Simulation summary

Au3Cu7 [C2/m]; HSE06; atomic volume: 13.7 Å3/atom
La3RuSn [Fmmm]; r²SCAN-L (remark: doubtful: it includes the strain energy of another functional's geometry); formation energy per atom: -0.48 eV/atom
Y3MnAl3SiGe [P-6], (10-11)-layered antiferromagnetic order; PBEsol; electronic DOS in a window of about ±0.4 eV centered on the Fermi energy: 0.471 states/eV per atom; maximum local spin moment: 2.397 Bohr magnetons; energy difference ΔE with respect to the ferromagnetically initialised state: -43.11 meV per Mn atom
La3Mg4Lu [P4/mmm], ε_biax = +2.25% in the (001) plane; r2SCAN; electronic DOS in a window of about ±0.2 eV centered on the Fermi energy: 1.111 states/eV per atom; elastic strain energy: 4.209 meV atom⁻¹; mean in-plane stress (negative in compression): 0.858 GPa
Ga2Al2NAs3 [P-4m2]; LDA; calculated E_gap: 0.40 eV
Sc2CF2 [P-3m1]; rVV10; single-crystal elastic constant C33: 57.70 GPa; single-crystal elastic constant C44: 65.03 GPa; ν_H: 0.207; v_L (polycrystal): 6.590 km/s; shear sound speed (polycrystalline): 4.003 km/s; θ_D from the mean sound velocity: 565.6 K
Zr2BiAs [R-3m]; LDA; atomic volume: 22.0 Å3/atom
Cu2ZnGeTe4 [Ama2], +0.75% strain applied along the [010] axis; r2SCAN; d_max from Zn to its first coordination shell: 2.661 Å; average transverse strain: -0.216 %
TiWNiAl5 [P2]; BEEF-vdW; atomic volume: 14.8 Å3/atom
ThCuPO [P4/nmm]; BEEF-vdW; electronic DOS in a window of about ±0.2 eV centered on the Fermi energy: 0.047 states/eV per atom
Ga7AlTe2Se6 [P3m1], -2% strain applied along the [1-100] axis; rev-vdW-DF2; atomic volume: 26.0 Å3/atom
C10H6N2Se2 [P-1]; r²SCAN+D3(BJ)+SOC; calculated minimum direct band gap: 0.486 eV
Hf3FeIr2 [P4/mmm], ε_biax = -2.4% in the (001) plane; PBEsol (remark: doubtful); electronic DOS in a window of about ±0.2 eV centered on the Fermi energy: 0.886 states/eV per atom
Fe2RuB3 [R32]; HSE06; calculated E_gap: 0.00 eV
SbS [P6_3mc]; r²SCAN+D3(BJ); atomic volume: 28.1 Å3/atom
HfZr2TiN4 [Fmmm]; PBEsol; atomic volume: 11.1 Å3/atom